| Formula | System | Theory | Remark | Binding energy Eb of the nitrogen 1s level with respect to the vacuum level of the surface without adsorbates (calibrated to one measured line) [eV] | ΔEB(N 1s) relative to the substrate line [eV] |
|---|---|---|---|---|---|
| bare β-Si3N4(0001) | surface N atom (bonded to H and 2 Si; 0.4 Å below the adsorbate-free surface's top heavy atom; one of 2 alike) beside reacted SiH2(NHtBu)2 (split into C8H19N2Si (on N and Si), H (on Si) and 2 × H (on N)), coverage 0.67 per nm² | PBEsol ΔSCF on r2SCAN+rVV10 geometries | its lab check passed, but had no case like this; the surface is metastable, as it has a lower form; other products may be lower | 403.00 | 0.19 |